First-principles data

Formula	Space group	Theory	Density of states within about 0.2 eV of the Fermi level [states/eV per atom]	Mean Fermi velocity [10⁵ m/s]
tetragonal TiW intermetallic	P4/nmm, tetragonal	HSE06	0.953	3.912